{"compound": "Tl2CdSiTe4", "space_group": "I-42m", "system": "temperature: 300, doping: 20", "method": "r²SCAN with spin-orbit coupling", "electron m*_cond at n = 10²⁰ cm⁻³ and 300 K [m0]": 0.71, "maximum n-type power factor at 300 K (τ = 10 fs) [μW/(cm K²)]": 5.0, "(S²σ)_max for electron doping along the highest-PF axis (CRTA, τ = 10 fs, T = 300 K) [μW/(cm K²)]": 7.2, "transport effective mass of holes for p = 10²⁰ cm⁻³ at 300 K [m0]": 0.62, "peak thermoelectric power factor (PF) for holes at 300 K with a constant relaxation time of 10 fs [μW/(cm K²)]": 4.6, "maximum p-type power factor along the best axis at 300 K (τ = 10 fs) [μW/(cm K²)]": 6.1}
{"compound": "LiSrSb", "space_group": "Pnma", "system": "temperature: 300, doping: 20", "method": "r²SCAN with spin-orbit coupling", "electron m*_cond at n = 10²⁰ cm⁻³ and 300 K [m0]": 0.47, "maximum n-type power factor at 300 K (τ = 10 fs) [μW/(cm K²)]": 9.6, "(S²σ)_max for electron doping along the highest-PF axis (CRTA, τ = 10 fs, T = 300 K) [μW/(cm K²)]": 12.9, "transport effective mass of holes for p = 10²⁰ cm⁻³ at 300 K [m0]": 0.44, "peak thermoelectric power factor (PF) for holes at 300 K with a constant relaxation time of 10 fs [μW/(cm K²)]": 3.0, "maximum p-type power factor along the best axis at 300 K (τ = 10 fs) [μW/(cm K²)]": 3.7}
{"compound": "CuCd2GaTe4", "space_group": "I-42m", "system": "temperature: 300, doping: 20", "method": "r²SCAN with spin-orbit coupling", "electron m*_cond at n = 10²⁰ cm⁻³ and 300 K [m0]": 0.25, "maximum n-type power factor at 300 K (τ = 10 fs) [μW/(cm K²)]": 1.0, "(S²σ)_max for electron doping along the highest-PF axis (CRTA, τ = 10 fs, T = 300 K) [μW/(cm K²)]": 1.1, "transport effective mass of holes for p = 10²⁰ cm⁻³ at 300 K [m0]": 0.63, "peak thermoelectric power factor (PF) for holes at 300 K with a constant relaxation time of 10 fs [μW/(cm K²)]": 5.6, "maximum p-type power factor along the best axis at 300 K (τ = 10 fs) [μW/(cm K²)]": 5.8}
{"compound": "half-Heusler ScRhTe", "system": "temperature: 300, doping: 20", "method": "r²SCAN with spin-orbit coupling", "electron m*_cond at n = 10²⁰ cm⁻³ and 300 K [m0]": 0.54, "maximum n-type power factor at 300 K (τ = 10 fs) [μW/(cm K²)]": 25.1, "(S²σ)_max for electron doping along the highest-PF axis (CRTA, τ = 10 fs, T = 300 K) [μW/(cm K²)]": 25.1, "transport effective mass of holes for p = 10²⁰ cm⁻³ at 300 K [m0]": 0.39, "peak thermoelectric power factor (PF) for holes at 300 K with a constant relaxation time of 10 fs [μW/(cm K²)]": 5.8, "maximum p-type power factor along the best axis at 300 K (τ = 10 fs) [μW/(cm K²)]": 5.8}
{"compound": "half-Heusler HfNiSn", "system": "temperature: 300, doping: 20", "method": "r²SCAN with spin-orbit coupling", "electron m*_cond at n = 10²⁰ cm⁻³ and 300 K [m0]": 0.56, "maximum n-type power factor at 300 K (τ = 10 fs) [μW/(cm K²)]": 14.7, "(S²σ)_max for electron doping along the highest-PF axis (CRTA, τ = 10 fs, T = 300 K) [μW/(cm K²)]": 14.7, "transport effective mass of holes for p = 10²⁰ cm⁻³ at 300 K [m0]": 0.92, "peak thermoelectric power factor (PF) for holes at 300 K with a constant relaxation time of 10 fs [μW/(cm K²)]": 15.6, "maximum p-type power factor along the best axis at 300 K (τ = 10 fs) [μW/(cm K²)]": 15.6}
{"compound": "SrCd2Sb2", "space_group": "P-3m1", "system": "temperature: 300, doping: 20", "method": "r²SCAN with spin-orbit coupling", "electron m*_cond at n = 10²⁰ cm⁻³ and 300 K [m0]": 0.19, "maximum n-type power factor at 300 K (τ = 10 fs) [μW/(cm K²)]": 6.0, "(S²σ)_max for electron doping along the highest-PF axis (CRTA, τ = 10 fs, T = 300 K) [μW/(cm K²)]": 8.9, "transport effective mass of holes for p = 10²⁰ cm⁻³ at 300 K [m0]": 0.39, "peak thermoelectric power factor (PF) for holes at 300 K with a constant relaxation time of 10 fs [μW/(cm K²)]": 4.5, "maximum p-type power factor along the best axis at 300 K (τ = 10 fs) [μW/(cm K²)]": 5.3}
{"compound": "LaMgGa", "space_group": "P-62m", "system": "temperature: 300, doping: 20", "method": "r²SCAN with spin-orbit coupling", "electron m*_cond at n = 10²⁰ cm⁻³ and 300 K [m0]": 0.40, "transport effective mass of holes for p = 10²⁰ cm⁻³ at 300 K [m0]": 0.51}
{"compound": "FeSi-type RuSi", "space_group": "P213", "system": "temperature: 300, doping: 20", "method": "r²SCAN with spin-orbit coupling", "electron m*_cond at n = 10²⁰ cm⁻³ and 300 K [m0]": 1.62, "maximum n-type power factor at 300 K (τ = 10 fs) [μW/(cm K²)]": 62.2, "(S²σ)_max for electron doping along the highest-PF axis (CRTA, τ = 10 fs, T = 300 K) [μW/(cm K²)]": 62.2, "transport effective mass of holes for p = 10²⁰ cm⁻³ at 300 K [m0]": 2.05, "peak thermoelectric power factor (PF) for holes at 300 K with a constant relaxation time of 10 fs [μW/(cm K²)]": 20.3, "maximum p-type power factor along the best axis at 300 K (τ = 10 fs) [μW/(cm K²)]": 20.3}
{"compound": "In4SnS8", "space_group": "R3m", "system": "temperature: 300, doping: 20", "method": "r²SCAN with spin-orbit coupling", "electron m*_cond at n = 10²⁰ cm⁻³ and 300 K [m0]": 0.28, "maximum n-type power factor at 300 K (τ = 10 fs) [μW/(cm K²)]": 1.6, "(S²σ)_max for electron doping along the highest-PF axis (CRTA, τ = 10 fs, T = 300 K) [μW/(cm K²)]": 1.8, "transport effective mass of holes for p = 10²⁰ cm⁻³ at 300 K [m0]": 2.50, "peak thermoelectric power factor (PF) for holes at 300 K with a constant relaxation time of 10 fs [μW/(cm K²)]": 23.2, "maximum p-type power factor along the best axis at 300 K (τ = 10 fs) [μW/(cm K²)]": 28.9}